Simulation summary

trigonal Ba3In2SnBi6 [P-3m1] by r²SCAN+rVV10 => field gradient Vzz (Bi) 69.0 ×10²¹ V/m², field gradient's asymmetry (Bi) 0.40, quadrupole coupling size (Bi) 704 MHz, highest NQR line (Bi) 116 MHz
CsCaPS4 [P21/m] by r²SCAN+rVV10 => field gradient Vzz (Cs) 6.79 ×10²¹ V/m², field gradient's asymmetry (Cs) 0.32, quadrupole coupling size (Cs) 0.563 MHz, highest NQR line (Cs) 0.119 MHz, field gradient Vzz (Ca) 1.63 ×10²¹ V/m², field gradient's asymmetry (Ca) 0.86
cubic ScZrMn4 [F-43m] by r2SCAN meta-GGA => field gradient Vzz (Sc) -0.80 ×10²¹ V/m², field gradient's asymmetry (Sc) 0.00, quadrupole coupling size (Sc) 4.25 MHz, highest NQR line (Sc) 0.910 MHz, field gradient Vzz (Zr) -2.69 ×10²¹ V/m², field gradient's asymmetry (Zr) 0.00
monoclinic ordered Rb0.5K0.5CoSe2 [C2] by r²SCAN+rVV10 => field gradient Vzz (Rb) 2.09 ×10²¹ V/m², field gradient's asymmetry (Rb) 0.00, quadrupole coupling size (Rb) 6.73 MHz, highest NQR line (Rb) 3.37 MHz, field gradient Vzz (K) 0.63 ×10²¹ V/m², field gradient's asymmetry (K) 0.49
orthorhombic CaB2Se6 [Cmce] by r²SCAN+rVV10 => field gradient Vzz (Ca) 2.46 ×10²¹ V/m², field gradient's asymmetry (Ca) 0.44, quadrupole coupling size (Ca) 2.42 MHz, highest NQR line (Ca) 0.509 MHz, field gradient Vzz (B) -0.31 ×10²¹ V/m², field gradient's asymmetry (B) 0.93
monoclinic Mo2Mn4Ga3C3 [C2/c] by r2SCAN meta-GGA => field gradient Vzz (Mo) -2.17 ×10²¹ V/m², field gradient's asymmetry (Mo) 0.90, quadrupole coupling size (Mo) 1.16 MHz, highest NQR line (Mo) 0.311 MHz
monoclinic Mg8PdSi2 [C2/m] by r2SCAN meta-GGA => field gradient Vzz (Pd) 4.66 ×10²¹ V/m², field gradient's asymmetry (Pd) 0.51, quadrupole coupling size (Pd) 74.4 MHz, highest NQR line (Pd) 21.3 MHz, field gradient Vzz (Si) -0.75 ×10²¹ V/m², field gradient's asymmetry (Si) 0.56
monoclinic MnNi4Ga [C2/m] by r2SCAN meta-GGA => field gradient Vzz (Mn) 0.96 ×10²¹ V/m², field gradient's asymmetry (Mn) 0.61, quadrupole coupling size (Mn) 7.69 MHz, highest NQR line (Mn) 2.17 MHz, field gradient Vzz (Ga) 0.27 ×10²¹ V/m², field gradient's asymmetry (Ga) 0.16
trigonal CaCd2O3 [P-3m1] by r2SCAN meta-GGA => field gradient Vzz (Ca) 0.20 ×10²¹ V/m², field gradient's asymmetry (Ca) 0.00, quadrupole coupling size (Ca) 0.199 MHz, highest NQR line (Ca) 0.043 MHz, field gradient Vzz (Cd) 0.60 ×10²¹ V/m², field gradient's asymmetry (Cd) 0.00
rhombohedral Cs2TlScBr6 [R-3] by r²SCAN+rVV10 => field gradient Vzz (Sc) 0.186 ×10²¹ V/m², field gradient's asymmetry (Sc) 0.00, quadrupole coupling size (Sc) 0.989 MHz, highest NQR line (Sc) 0.212 MHz, field gradient Vzz (Br) 13.3 ×10²¹ V/m², field gradient's asymmetry (Br) 0.10
C10H9NO3 [P-1] by r²SCAN+rVV10 => field gradient Vzz (N) -7.43 ×10²¹ V/m², field gradient's asymmetry (N) 0.43, quadrupole coupling size (N) 3.67 MHz, highest NQR line (N) 3.15 MHz
Ca2CrReO6 [P21/c] by r²SCAN+U => field gradient Vzz (Ca) -1.98 ×10²¹ V/m², field gradient's asymmetry (Ca) 0.79, quadrupole coupling size (Ca) 1.95 MHz, highest NQR line (Ca) 0.390 MHz, field gradient Vzz (Cr) -1.45 ×10²¹ V/m², field gradient's asymmetry (Cr) 0.99
monoclinic Ag5Ni2F12 [C2/m] by r²SCAN+U => field gradient Vzz (Ni) 0.91 ×10²¹ V/m², field gradient's asymmetry (Ni) 0.57, quadrupole coupling size (Ni) 3.55 MHz, highest NQR line (Ni) 1.87 MHz
tetragonal Zr2FeZn [P4/mmm] by r2SCAN meta-GGA => field gradient Vzz (Zr) 1.01 ×10²¹ V/m², field gradient's asymmetry (Zr) 0.00, quadrupole coupling size (Zr) 4.28 MHz, highest NQR line (Zr) 1.28 MHz, field gradient Vzz (Fe) 0.29 ×10²¹ V/m², field gradient's asymmetry (Fe) 0.00
orthorhombic BaNi5Ge3 [Cmcm] by r2SCAN meta-GGA => field gradient Vzz (Ba) 8.68 ×10²¹ V/m², field gradient's asymmetry (Ba) 0.17, quadrupole coupling size (Ba) 49.6 MHz, highest NQR line (Ba) 24.9 MHz
trigonal La3MgAl2 [P-3m1] by r2SCAN meta-GGA => field gradient Vzz (Mg) -0.05 ×10²¹ V/m², field gradient's asymmetry (Mg) 0.00, quadrupole coupling size (Mg) 0.229 MHz, highest NQR line (Mg) 0.069 MHz
trigonal BaCe(AsO4)2 [P-3] by r2SCAN meta-GGA => field gradient Vzz (Ba) -3.17 ×10²¹ V/m², field gradient's asymmetry (Ba) 0.00, quadrupole coupling size (Ba) 18.1 MHz, highest NQR line (Ba) 9.06 MHz, field gradient Vzz (Ce) -18.6 ×10²¹ V/m², field gradient's asymmetry (Ce) 0.00
monoclinic C11H7ClFN3O [Cc] by r²SCAN+rVV10 => field gradient Vzz (O) -15.6 ×10²¹ V/m², field gradient's asymmetry (O) 0.13, quadrupole coupling size (O) 9.68 MHz, highest NQR line (O) 2.89 MHz, field gradient Vzz (Cl) 34.8 ×10²¹ V/m², field gradient's asymmetry (Cl) 0.09
monoclinic K2TcI2Br4 [C2/m] by r²SCAN+rVV10 => field gradient Vzz (K) 0.21 ×10²¹ V/m², field gradient's asymmetry (K) 0.20, quadrupole coupling size (K) 0.303 MHz, highest NQR line (K) 0.152 MHz, field gradient Vzz (Tc) 1.39 ×10²¹ V/m², field gradient's asymmetry (Tc) 0.00
Rb2SiH2F4 [C2/m] by r2SCAN meta-GGA => field gradient Vzz (H) 1.20 ×10²¹ V/m², field gradient's asymmetry (H) 0.09, quadrupole coupling size (H) 0.083 MHz, highest NQR line (H) 0.064 MHz, field gradient Vzz (F) 10.2 ×10²¹ V/m², field gradient's asymmetry (F) 0.09
orthorhombic Mn2SiO5 [Pnnm] by r²SCAN+U => field gradient Vzz (Si) 2.79 ×10²¹ V/m², field gradient's asymmetry (Si) 0.74
monoclinic SrInGa [C2/m] by r2SCAN meta-GGA => field gradient Vzz (Sr) 2.21 ×10²¹ V/m², field gradient's asymmetry (Sr) 0.09, quadrupole coupling size (Sr) 16.3 MHz, highest NQR line (Sr) 2.72 MHz, field gradient Vzz (In) -3.36 ×10²¹ V/m², field gradient's asymmetry (In) 0.52
monoclinic Y6As3TeSe2 [C2/m] by r²SCAN+rVV10 => field gradient Vzz (Te) 1.76 ×10²¹ V/m², field gradient's asymmetry (Te) 0.08, field gradient Vzz (Se) -0.46 ×10²¹ V/m², field gradient's asymmetry (Se) 0.97
monoclinic RaSrN4 [C2] by r2SCAN meta-GGA => field gradient Vzz (Ra) 19.3 ×10²¹ V/m², field gradient's asymmetry (Ra) 0.19, field gradient Vzz (Sr) 3.30 ×10²¹ V/m², field gradient's asymmetry (Sr) 0.67, quadrupole coupling size (Sr) 24.4 MHz, highest NQR line (Sr) 3.91 MHz
triclinic CuSO4 [P-1] by r²SCAN+U => field gradient Vzz (S) -0.66 ×10²¹ V/m², field gradient's asymmetry (S) 0.56, quadrupole coupling size (S) 1.11 MHz, highest NQR line (S) 0.583 MHz
monoclinic Mg2AgAuGa [P21/m] by r2SCAN meta-GGA => field gradient Vzz (Ag) 7.16 ×10²¹ V/m², field gradient's asymmetry (Ag) 0.36, field gradient Vzz (Ga) 5.98 ×10²¹ V/m², field gradient's asymmetry (Ga) 0.25, quadrupole coupling size (Ga) 24.7 MHz, highest NQR line (Ga) 12.5 MHz
orthorhombic PdAgGa4 [Fddd] by r2SCAN meta-GGA => field gradient Vzz (Ga) 6.26 ×10²¹ V/m², field gradient's asymmetry (Ga) 0.37, quadrupole coupling size (Ga) 25.9 MHz, highest NQR line (Ga) 13.2 MHz
orthorhombic CdNiPt2O6 [Cmmm] by r²SCAN+U => field gradient Vzz (Cd) 11.8 ×10²¹ V/m², field gradient's asymmetry (Cd) 0.77, field gradient Vzz (Ni) -20.7 ×10²¹ V/m², field gradient's asymmetry (Ni) 0.02, quadrupole coupling size (Ni) 81.0 MHz, highest NQR line (Ni) 40.5 MHz
monoclinic SrLaMnSbO6 [Pc] by r²SCAN+U => field gradient Vzz (Sr) -5.09 ×10²¹ V/m², field gradient's asymmetry (Sr) 0.40, quadrupole coupling size (Sr) 37.5 MHz, highest NQR line (Sr) 6.18 MHz, field gradient Vzz (La) -11.4 ×10²¹ V/m², field gradient's asymmetry (La) 0.31
monoclinic Y2Cu2Ga [C2/c] by r2SCAN meta-GGA => field gradient Vzz (Ga) -0.59 ×10²¹ V/m², field gradient's asymmetry (Ga) 0.38, quadrupole coupling size (Ga) 2.45 MHz, highest NQR line (Ga) 1.26 MHz
monoclinic TlCo3O6 [C2/m] by r²SCAN+U => field gradient Vzz (Tl) -22.7 ×10²¹ V/m², field gradient's asymmetry (Tl) 0.36
Tl2CuCoF6 [I4/mmm] by r²SCAN+U => field gradient Vzz (Tl) -1.37 ×10²¹ V/m², field gradient's asymmetry (Tl) 0.09, field gradient Vzz (Cu) 24.7 ×10²¹ V/m², field gradient's asymmetry (Cu) 0.01, quadrupole coupling size (Cu) 131 MHz, highest NQR line (Cu) 65.7 MHz